Calculated properties

formula	case	method	remark	change in ideal tensile strength (ITS) with respect to the undoped grain boundary [%]
Ta substituting for Cu at the Σ5 (210)[001] symmetric tilt grain boundary in fcc Cu	one Ta atom per 0.14 nm² of boundary, pulled along its normal at 0 K with the lateral lattice held, 30-site bicrystal 3.6 Å across at its narrowest with boundaries 12 Å apart	RPBE	not checked against measurements	11.3